Computed values

crystal & space group & case & method & E_vac − E_CBM [eV] \\
\hline
YSI & Pmmn & 2D sheet, 1 ML & mTASK & 2.90 \\